Computed values

We ran DFT (r2SCAN) on wurtzite-structure GaN containing 16.7 at.% zinc and 8.33 at.% niobium relative to total cations (σ = 0, monodomain, single SQS configuration, Ga₃₆Zn₈Nb₄N₄₈) (remark: the same calculation in r2SCAN+rVV10 missed its lab check) and found that its piezoelectric strain coefficient d33 is 3.4 pm/V, its piezoelectric strain coefficient d31 is -1.5 pm/V, its piezoelectric strain coefficient d15 is -2.6 pm/V and its effective d33,f of a film clamped by its substrate, along c is 2.50 pm/V.